First-principles data

compound; case; method; remark; result
TS2 (Si–O bond cleavage, SiO2 model cluster Si(OH)F2-OSiH3, aqueous F⁻ etchant); "6 further explicit waters, etchant at 1 mol/L, associative path; at this point: Si-O forms"; ωB97M-V/SMD//B3LYP-D4; -; "Wiberg index of the scissile Si–O bond to the leaving group 0.65; net atomic charge of the silicon centre from intrinsic atomic orbitals 1.97 e; IAO atomic charge on the departing O atom -1.03 e; Wiberg bond index (WBI) for the incipient Si–O bond 0.09"
fourth intermediate in the aqueous cleavage of the Si-O bond of Si(NH2)3-OSiH3 (a cluster model of silicon oxynitride) by water; "3 further explicit waters, in pure water, associative path; at this point: adduct"; ωB97M-V/SMD//B3LYP-D4; -; "Wiberg index of the scissile Si–O bond to the leaving group 0.55; net atomic charge of the silicon centre from intrinsic atomic orbitals 1.75 e; IAO atomic charge on the departing O atom -1.04 e"
fifth transition state in the aqueous cleavage of the Si-O bond of Si(OH)3-OGa(OH)2(H2O) (a cluster model of a silicate of Ga) by HF with H3O⁺; "3 further explicit waters, etchant at 1 mol/L, its parts already together, associative path; at this point: Si-O breaks"; ωB97M-V/SMD//B3LYP-D4; -; "Wiberg index of the scissile Si–O bond to the leaving group 0.20; net atomic charge of the silicon centre from intrinsic atomic orbitals 1.96 e; IAO atomic charge on the departing O atom -0.85 e"
second transition state in the aqueous cleavage of the Si-O bond of Si(NH2)2(OH)-OSiH3 (a cluster model of silicon oxynitride) by acid hydrolysis with H3O⁺; "3 further explicit waters, etchant at 1 mol/L, associative path; at this point: H transfer"; ωB97M-V/SMD//B3LYP-D4; -; "Wiberg index of the scissile Si–O bond to the leaving group 0.67; net atomic charge of the silicon centre from intrinsic atomic orbitals 1.82 e; IAO atomic charge on the departing O atom -1.02 e"
first transition state in the aqueous cleavage of the Si-O bond of SiF3-OB(OH)3⁻ (a cluster model of borosilicate glass) by F⁻; "3 further explicit waters, etchant at 1 mol/L, associative path; at this point: Si-F forms"; ωB97M-V/SMD//B3LYP-D4; continuum solvation is poor at so high a charge; "Wiberg index of the scissile Si–O bond to the leaving group 0.89; net atomic charge of the silicon centre from intrinsic atomic orbitals 2.07 e; IAO atomic charge on the departing O atom -0.93 e; Wiberg bond index (WBI) for the incipient Si–F bond 0.11"
fourth transition state in the aqueous cleavage of the Si-O bond of Si(OH)F2-OSiH3 (a cluster model of SiO2) by H2F3⁻; "3 further explicit waters, etchant at 1 mol/L, associative path; at this point: H transfer"; ωB97M-V/SMD//B3LYP-D4; -; "Wiberg index of the scissile Si–O bond to the leaving group 0.44; net atomic charge of the silicon centre from intrinsic atomic orbitals 1.98 e; IAO atomic charge on the departing O atom -0.91 e"
the second intermediate in the aqueous cleavage of the Si-O bond of SiF-O at a corner of the cage Si4O6, whose other corners bear H (a cluster model of SiO2) by water; "3 further explicit waters, in pure water, associative path; at this point: adduct"; ωB97M-V/SMD//B3LYP-D4; -; "Wiberg index of the scissile Si–O bond to the leaving group 0.54; net atomic charge of the silicon centre from intrinsic atomic orbitals 1.90 e; IAO atomic charge on the departing O atom -1.04 e"
the third intermediate in the aqueous cleavage of the Si-O bond of Si(OH)2F-OSiH3 (a cluster model of SiO2) by water (helped by H3PO4); "3 further explicit waters, etchant at 1 mol/L, associative path; at this point: adduct"; ωB97M-V/SMD//B3LYP-D4; a structure keeps a stray imaginary mode; "Wiberg index of the scissile Si–O bond to the leaving group 0.36; net atomic charge of the silicon centre from intrinsic atomic orbitals 1.93 e; IAO atomic charge on the departing O atom -0.84 e"